First-principles data

formula; space group; system; method; remark; volume [Å3/atom]
GeSe2; I-42d; at 8 GPa; GGA-PBEsol; -; 21.4
Fe1 Pt5; P4/mmm; spins parallel; AM05; -; 14.4
B1 In2 N3; P3m1; -; r²SCAN; -; 12.4
Ba1 Hf2 O6 Sr1; R3m; -; r²SCAN; doubtful; 14.1
Be1 C1 N2; I-42d; +1.5% biaxial strain in the (001) plane; GGA-PBEsol; -; 9.6
F1 Te1 Y1; P4/nmm; -; SevenNet-l3i5 (machine-learned potential); -; 21.5
Br6 Li2 Pt1; Fm-3m; -; GGA-PBEsol; -; 27.6
Co2AgNi5; P2; +1.5% biaxial strain in the (001) plane; GGA-PBEsol; -; 11.4